DFT results

1. β-Si3N4(0001) with 6.0 NH2 and 6.0 NH per nm², band of the C-H stretch of CH3 bonded to N (the 3rd highest in wavenumber of 3 such; 3 modes per cell) at the reacting site after the step N-H* + SiMe2(NMe2)2 → N-SiMe(NMe2)2* + CH4, 1.5 nm² cell: PBEsol (remark: the product may have lower forms) average length of the bonds undergoing the stretching vibration 1.115 angstrom
2. OH-terminated amorphous SiO2 (4.1 OH nm⁻²), band of the antisymmetric Si-Cl stretch of Cl bonded to Si (one mode per cell) at the reacting site after the step O-H* + SiHCl3 → O-SiHCl2* + HCl, simulation cell of 1.5 nm²: rev-vdW-DF2 (remark: one small patch, and a learned potential made the glass; the product may have lower forms) average length of the bonds undergoing the stretching vibration 2.053 angstrom
3. fluorinated monoclinic ZrO2(-111), with 18.0 F per nm², band of the Zr-F stretch of F bonded to Zr (6 modes per cell), simulation cell of 1.3 nm²: rev-vdW-DF2 average length of the bonds undergoing the stretching vibration 1.900 angstrom
4. chlorinated α-Al2O3(0001), with 5.1 terminal Cl and 5.1 bridging OH per nm², band of the O-H stretch of OH bonded to three Al (7 modes per cell), simulation cell of 1.4 nm²: PBEsol average length of the bonds undergoing the stretching vibration 0.986 angstrom
5. otherwise H-covered Si(110), band of the Si-H stretch of SiH bonded to three Si (3 modes per cell) at the reacting site after the step SiHCl3(g) → SiHCl2* + Cl* (at two bonded surface atoms (bare Si and bare Si)), 1.3 nm² cell: rev-vdW-DF2 (remark: the product may have lower forms) average length of the bonds undergoing the stretching vibration 1.502 angstrom
6. aminated monoclinic HfO2(001), with 3.8 bridging NH2 and 3.8 bridging OH per nm², band of the antisymmetric N-H stretch of NH2 bonded to two Hf (4 modes per cell), 1.1 nm² cell: rev-vdW-DF2 average length of the bonds undergoing the stretching vibration 1.023 angstrom
7. clean Si0.75Ge0.25(001)-2×1, band of the Si-H stretch of SiH bonded to Ge and two Si (one mode per cell) at the reacting site after the step GeH4(g) → GeH3* + H* (at the two atoms of one dimer (bare Si and bare Si)), simulation cell of 2.4 nm²: PBEsol (remark: the product may have lower forms) average length of the bonds undergoing the stretching vibration 1.508 angstrom
8. TiN(111), with a full layer of O in the places of the next N, band of the symmetric Ti-O stretch of O bonded to three Ti (mixed with the motion of the slab's own bonds; the 3rd highest in wavenumber of 3 such; 2 modes per cell), simulation cell of 0.9 nm²: PBEsol (remark: an idealized termination) average length of the bonds undergoing the stretching vibration 1.959 angstrom
9. bare AlN(10-10), band of the Mo-Cl stretch of Cl bonded to Mo (mixed with the motion of the slab's own bonds; one mode per cell) at the reacting site after the step MoO2Cl2 → MoO2Cl* + Cl*, simulation cell of 0.9 nm²: PBEsol (remark: the product may have lower forms) average length of the bonds undergoing the stretching vibration 2.269 angstrom
10. (3 NH2 + NH3)/GaN(0001) with one adsorbate atop every surface Ga, band of the N-H stretch of hydrogen-bonded NH3 bonded to Ga (the 3rd highest in wavenumber of 3 such; 3 modes per cell), simulation cell of 1.0 nm²: PBEsol (remark: the slab has an unscreened polarization field) average length of the bonds undergoing the stretching vibration 1.059 angstrom
11. Ru(0001) with no preadsorbed species, band of the symmetric C-H stretch of CH3 bonded to N (4 modes per cell) at the reacting site after the step Hf(NMe2)4 → Hf(NMe2)3* + NMe2*, simulation cell of 1.0 nm²: rev-vdW-DF2 (remark: the product may have lower forms) average length of the bonds undergoing the stretching vibration 1.113 angstrom
12. Cu(111) with no preadsorbed species, band of the S-C stretch of CH2 bonded to C and S (mixed with the skeletal bend at CH2 bonded to C and S; one mode per cell) at the reacting site after the step EtSH → SEt* + H* (EtSH dissociates at a bond to H), simulation cell of 0.9 nm²: r2SCAN+rVV10 (remark: the product may have lower forms) average length of the bonds undergoing the stretching vibration 1.855 angstrom, bond-parallel Cartesian force constant k∥ between the two bonded atoms 8.2 eV/Å², contribution of the assigned motion to the band 56 %